Calculated properties

Calculations on CH<sub>2</sub>NH(ads) → CH<sub>2</sub>N(ads) + H(ads) on NiSi(010) (Ni/Si termination, b < a < c) with rev-vdW-DF2 (remark: not checked against measurements) yield a reaction energy (each species adsorbed separately) of 0.51 eV.